First-principles data

With r2SCAN, we obtain for CaSe2O5 in C2/c (remark: has imaginary modes) a lowest phonon frequency ω_min (imaginary shown as negative) of -60 cm-1, an upper limit of the phonon spectrum of 931 cm-1 and a maximum longitudinal phonon frequency at the Gamma point of 931 cm-1.
Calculations on valence-band holes in rhombohedral AlF3 with PBEsol on HSE06 bands+SOC (remark: At their thermal speed the carriers would travel less than 0.5 nm between collisions, so transport in bands, which the calculation assumes, doesn't hold) yield a total density-of-states effective mass at 300 K of 8.0 m_e, a 300 K effective density of states of the band of 56 ×10¹⁹ per cm³, a modelled thermoelectric power at 1 × 10¹⁸ carriers/cm³ and 300 K of 730 μV/K, a modeled (S²σ)_max at 300 K of 4.8 μW/(cm K²), an electronic dielectric constant of 1.90 and an ε_s of 4.7.